Computed values

Within DFT (LDA), the neutral Sn_{Ge} defect (site 2 of 5) in SnGe5 (space group P3m1, #156) (supercell of 24 atoms, under germanium-rich conditions) (remark: doubtful: it includes the strain energy of another functional's geometry) is found to have a defect formation energy of -0.14 eV.